Calculated properties

The S-vacancy pair (S(C)–v(C)) in 4H-SiC (on the hexagonal site of C and the quasi-cubic site of C, net spin 0 μB at charge +2 and 1 μB at charge +1) was studied in DD-r²SCAN (remark: such values missed their lab check), where its emission width at 0 K (electron capture at charge +2) equals 0.38 eV and its emission width at 0 K (hole capture at charge +1) equals 0.36 eV.